formula; theory; formation energy [eV/atom]; measured
rock-salt MnO; r2SCAN; -1.87; formation enthalpy -385 kJ/mol (cubic, 298 K)